Simulation summary

Crystal & Symmetry & System & Method & Enthalpy of formation [eV atom⁻¹] \\
\hline
NbBO4 & F-43m & - & hybrid DFT (HSE06) & -2.58 \\
Sr$_{23}$PdSn$_4$O$_{32}$ & P2/m & spin polarisation off & r²SCANh & -2.68 \\
La$_{24}$Al$_7$MoO$_{48}$ & Cm & - & hybrid DFT (HSE06) & -3.41 \\
CaFeTeO$_6$ & C2 & - & r²SCAN+rVV10 & -1.84 \\
suolunite (Ca$_2$Si$_2$O$_5$(OH)$_2$·H$_2$O) & - & - & DFT (r2SCAN) & -2.44 \\
SrYCuS$_3$ & Cmcm & - & hybrid DFT (HSE06) & -1.90 \\
Fe$_7$Co$_4$Ga & C2/m & - & DFT (r2SCAN) & -0.17 \\
Hf$_8$GeTe$_7$Se$_{32}$ & C2/m & - & vdW-DF-cx & -0.65 \\